Calculations on Y2NiAg (Amm2) with DFT-HSE06 (remark: without LO-TO splitting) yield a highest zone-center phonon of 190 cm⁻¹.

Calculations on ordered CdSe0.6Te0.4 (R3m) (+1.5% uniaxial strain along [0001]) with bond-order (force field) (remark: without LO-TO splitting) yield a highest zone-center phonon of 215 cm⁻¹.

Calculations on ScAl5N6 (P31m) with DFT-r2SCAN yield a lowest optical phonon at the zone centre (negative if imaginary) of 233.0 cm⁻¹, a mean lattice thermal conductivity at 300 K of 80.01 W/(m K), a lattice thermal conductivity across the c axis at 300 K of 76.18 W/(m K), a lattice thermal conductivity along the c axis at 300 K of 87.67 W/(m K) and a mean lattice thermal conductivity at 300 K with a single isotope of each element of 80.06 W/(m K).

With DFT-HSE06, we obtain for orthorhombic GdScO3 (+1% uniaxial strain along [100]) a lowest optical phonon at the zone centre (negative if imaginary) of 83.78 cm⁻¹.

Calculations on BaScSb (P4/nmm) with PET-OMat-S (machine-learned potential) (remark: without LO-TO splitting) yield a highest zone-center phonon of 204 cm⁻¹.

Calculations on AuBe5-type ZrCu5 with DFT (LDA) yield a formation energy of -0.1 eV per atom.

With r2SCAN+SOC, we obtain for W8NbMo (P-1) a formation energy of 0.0 eV per atom.

Calculations on R-Nb2O5 (C2/m) (-3% uniaxial strain along [001]) with DFT-r2SCAN yield an energy relative to the unstrained cell of 9.846 meV/atom and a uniaxial stress, positive in tension of -8.130 GPa.

Calculations on Nb6RuSn (Pm-3) with DFT (LDA) yield a volume of 17 Å³ per atom.

With DFT-PBEsol, we obtain for LiBaSF (P4/nmm) a lowest optical phonon at the zone centre (negative if imaginary) of 81.54 cm⁻¹, a mean electronic relative permittivity of 3.964, a long-wavelength refractive index (mean over directions) of 1.991 and a birefringence (extraordinary less ordinary index) of -0.080.

Calculations on CdGa4P4Se (R3m) (on the lattice of CdGa4As4Se) with PET-OMat-S+D3(BJ) (machine-learned potential) yield a lowest optical phonon at the zone centre (negative if imaginary) of 34.07 cm⁻¹.

With vdW-DF3-opt2, we obtain for TiNbSe4 (P2/m) (+2% biaxial strain in the (001) plane) a volume of 22 Å³ per atom.

With DFT-r2SCAN, we obtain for LaNiZnGe2 (I-4m2) (on the lattice of LaPdZnGe2) a resistivity from phonons at 300 K (in the basal plane) of 34.96 μΩ cm, a resistivity from phonons at 300 K (along c) of 47.50 μΩ cm, an electron-phonon coupling constant λ of 0.481 and an electrons' mean free path at 300 K of 6.076 nm.

Calculations on AgCu2Sn2 (P-6m2) (on the lattice of PdCu2Sn2) with DFT-PBEsol yield a density of states within about 0.2 eV of the Fermi level of 0.368 states/eV per atom, a Drude plasma energy (mean over directions) of 6.729 eV, a Drude plasma energy (in the basal plane) of 7.089 eV, a Drude plasma energy (along c) of 5.945 eV, a resistivity times mean free path, ρλ (mean over directions) of 10.52 10⁻¹⁶ Ω m² and a resistivity times mean free path, ρλ (in the basal plane) of 9.834 10⁻¹⁶ Ω m².

Calculations on Ca3Al3Si2TaO14 (P321) with BEEF-vdW yield a volume of 12 Å³ per atom.

With MACE-MPA-0 (machine-learned potential), we obtain for MgPb3S2Se2 (R3m) a lowest optical phonon at the zone centre (negative if imaginary) of 31.06 cm⁻¹.